Computed values

r²SCAN gives the (100) surface of Y3Ag4Sn4 [Immm] (ending in Y3Ag4Sn4 over Y3Ag4Sn4) a work function of 4.2 eV.
r²SCAN gives half-Heusler TiCoSb(111) (top layer Sb, then Co and, on the other side, top layer Ti, then Co) an average surface energy of the two slab faces of 1.98 J/m^2 and a directionally averaged mean tensile surface stress f of 1.0 N/m.
r2SCAN+rVV10 gives C16H6O8Zn2(001) [C2/c] (top layer 2 H, then Zn) an E_surf of 0.2 J/m^2.
r²SCAN predicts that a self-trapped electron polaron in Al8SbAs7 [F-43m] (remark: no self-trapped carrier was found) has a polaron self-trapping energy of 0.00 eV.